Simulation summary

Crystal & Symmetry & System & Theory & Remark & Result & measured \\
\hline
Sc4InN5 & C2/m & (100) surface, 4.6 Å film & PET-MAD-S 1.6 (machine-learned potential) & - & surface energy 3.57 J/m2 & - \\
Ac2O2BrCl & P4mm & S substituting for Cl, 1 in 4 & MACE-MPA-0 (machine-learned potential) & - & substitution energy 1.97 eV & - \\
Al2AsSb(11-20) surface & #160 & 8.5 Å slab & PET-OMAD-S (machine-learned potential) & - & surface energy 0.61 J/m2 & - \\
B1 CdO & - & - & AM05 & doubtful: it includes the strain energy of another functional's geometry & formation energy -0.96 eV/atom & formation enthalpy -258.4 kJ/mol (cubic, 298 K) \\
Zr3Ga2(100) surface & #127 & 3.7 Å slab & PET-OMat-S (machine-learned potential) & - & surface energy 1.94 J/m2 & - \\
Ta2NbN3 & Pmc21 & neutral H interstitial, 24-atom cell, from the pure elements & PET-MAD-S 1.6 (machine-learned potential) & - & formation energy 0.35 eV & - \\
Hf3ZrNb4N8 & #187 & B substitutional on N (next to 3 Hf and 3 Nb), substituted fraction x = 1/16 & r2SCAN & - & density of states within about 0.4 eV of the Fermi level 0.361 states/eV per atom & - \\
Ba2ScCAs & #187 & - & PET-OMat-S (machine-learned potential) & - & volume 30.4 Å³/atom & - \\